Computed values

a-SiO$_{2}$ (4.1 OH/nm²), surface O atom (bonded to Si; accepting an H bond from N, accepting an H bond from O; 0.1 Å below the adsorbate-free surface's top heavy atom) beside reacted HNEt2 (turned into C4H12N (with H from the slab, with no bond to the surface)), at a coverage of 0.69/nm² | PBEsol ΔSCF on r²SCAN+rVV10 geometries (remark: its lab check passed, but had no case like this; one small patch, and a learned potential made the glass; the surface is metastable, as it has a lower form; other products may be lower) | E$_{B}$(O 1s) (adsorbate-free surface E$_{vac}$ = 0, calibrated to one experimental line): 536.29 eV | ΔE$_{B}$(O 1s) relative to the substrate line: -1.88 eV
bare Mo(110) surface, O atom (in MoO2; bonded to Mo, and to 3 Mo of the surface) of the adsorbed product of the step MoO2Cl* → MoO2* + Cl* (earlier: MoO2Cl2 dissociates at its bond to Cl), at a coverage of 0.89/nm² | RPBE ΔSCF on r²SCAN+rVV10 geometries (remark: its lab check passed, but had no case like this; the product may have lower forms) | O 1s BE (vs. E$_{F}$, one-point calibration to experiment): 530.91 eV
bare Ru(0001) surface, O atom (in MoO2; bonded to Mo) of the adsorbed product of the step MoO2Cl* → MoO2* + Cl* (earlier: MoO2Cl2 dissociates at its bond to Cl), at a coverage of 0.99/nm² | RPBE ΔSCF on r²SCAN+rVV10 geometries (remark: its lab check passed, but had no case like this; the product may have lower forms) | O 1s BE (vs. E$_{F}$, one-point calibration to experiment): 528.98 eV
a-HfO$_{2}$ (6.7 OH/nm²), O atom (in CHO2; bonded to C, and to Hf of the surface; one of 2 alike) of reacted HCOOH (split into CHO2 (on Hf) and H (on O)), at a coverage of 0.84/nm² | HSE06 ΔSCF on r²SCAN+rVV10 geometries (remark: its lab check passed, but had no case like this; one small patch, and a learned potential made the glass; other products may be lower) | E$_{B}$(O 1s) (adsorbate-free surface E$_{vac}$ = 0, calibrated to one experimental line): 536.28 eV | ΔE$_{B}$(O 1s) relative to the substrate line: 1.94 eV